Simulation summary

GGA-PBEsol gives the neutral point defect Vac_{N} (site 2 of 2) in Si4N4SeO [Cm, #8] (30-atom cell) a mean outward shift of the defect site's first shell of neighbours of -0.105 Å and a largest shift of a host atom of 0.273 Å.

GGA-PBEsol gives the neutral point defect Mg_{Zn} in ZnCdMgS3 [P3m1, #156] (24-atom cell) a mean outward shift of the defect site's first shell of neighbours of 0.080 Å and a largest shift of a host atom of 0.084 Å.

GGA-PBEsol predicts that the neutral point defect Vac_{F} in AlAgRbKF6 [F-43m, #216] (40-atom cell) has a mean outward shift of the defect site's first shell of neighbours of -0.081 Å and a largest shift of a host atom of 0.976 Å.

GGA-PBEsol gives the neutral point defect Vac_{N} (next to 6 Sc) in Sc2YN3 [P-3m1, #164] (24-atom cell) a mean outward shift of the defect site's first shell of neighbours of 0.073 Å and a largest shift of a host atom of 0.073 Å.

GGA-PBE predicts that a neutral N vacancy (next to 4 Nb and 2 Ti) in Ti3NbN4 [P4/mmm] (32-atom cell) has a mean outward shift of the defect site's first shell of neighbours of -0.024 Å and a largest shift of a host atom of 0.045 Å.

GGA-PBEsol gives the neutral point defect Cu_{W} in CuW [P4/mmm, #123] (under -3% of biaxial strain in the (001) plane, 32-atom cell) a mean outward shift of the defect site's first shell of neighbours of -0.013 Å and a largest shift of a host atom of 0.018 Å.

r2SCAN meta-GGA gives the neutral point defect Vac_{Sn} in Hf2CSn MAX phase (32-atom cell) a mean outward shift of the defect site's first shell of neighbours of -0.014 Å and a largest shift of a host atom of 0.062 Å.

GGA-PBEsol predicts that the neutral point defect Al_{Hf} (site 2 of 2) in Hf3Al4C6 [R-3m, #166] (52-atom cell) has a mean outward shift of the defect site's first shell of neighbours of -0.014 Å and a largest shift of a host atom of 0.032 Å.